Calculated properties

MgCo2S4 (space group Fd-3m), (110) surface, no spin by r²SCAN => surface energy 1.1 J/m2
NaLiZnGeSe4 (space group I-4) by r²SCAN+rVV10 => shear modulus 12.3 GPa, Young's modulus 33 GPa
(0 1 0)-oriented ordered Sb2Te0.5S2.5 surface (space group Pmn21) by r²SCAN+D4 => ionization potential 5.4 eV
ReIrSi2 (space group P21) by r²SCAN => shear modulus 81 GPa, Young's modulus 214 GPa
BeO (space group Fm-3m) by HSE => magnetic moment 0.0 μB/atom
Sr2OBr2 (space group Ibam), (010) surface by r²SCAN => surface energy 0.3 J/m2
CsCo2As2 (space group Amm2) by r²SCAN => density 5.85 g/cm³, energy above competing phases 65 meV/atom, cohesive energy 3.48 eV/atom, states at Fermi level 0.36 per eV per atom
MnSiO3 (space group P21/c) by r²SCAN+U => formation energy -2.7 eV/atom [observed: MnSiO3 (P-1): formation enthalpy = -302.5 kcal/mol (298 K, crystalline)]
LiTaTe2 (space group P63/mmc), temperature: 300 by Boltzmann equation in PET-MAD, on a structure that the potential relaxed and DFT didn't => mean lattice thermal conductivity at 300 K by the Boltzmann equation in a learned potential 5.01 W/(m K), lattice thermal conductivity in its best direction at 300 K by the Boltzmann equation in a learned potential 6.53 W/(m K), lattice thermal conductivity in its worst direction at 300 K by the Boltzmann equation in a learned potential 1.99 W/(m K), ratio of the best direction's lattice thermal conductivity to the worst's at 300 K by the Boltzmann equation in a learned potential 3.28, mean lattice thermal conductivity with one isotope of each element at 300 K by the Boltzmann equation in a learned potential 5.10 W/(m K), mean width of the phonons, as a share of their frequency, at 300 K by the Boltzmann equation in a learned potential 3.77 %
W2CuAl5 (space group P-4m2) by r²SCAN => bulk modulus 167 GPa
ordered GeSe0.25S1.75 (space group Cc) by optB86b-vdW => volume 25 Å³/atom
LiZn3 (space group P-3m1) by r²SCAN => energy above competing phases 25 meV/atom